| compound | symmetry | case | functional | remark | result |
|---|---|---|---|---|---|
| Sr3In2As4 | C2/m | - | MS1 | doubtful: it includes the strain energy of another functional's geometry | formation energy from the elements -0.87 eV atom⁻¹ |
| trigonal Hf$_{2}$TiV$_{2}$S$_{10}$ | P-3m1 | neutral titanium-on-vanadium antisite (Ti$_{\mathrm{V}}$), 45-atom supercell | vdW-DF-C09 | - | DOS within ~0.4 eV of E$_{F}$ 0.351 states/eV per atom; spin polarization near the Fermi level 60.53 %; total spin moment per cell 5.027 μ_B; maximum site-projected spin moment 1.210 μ_B |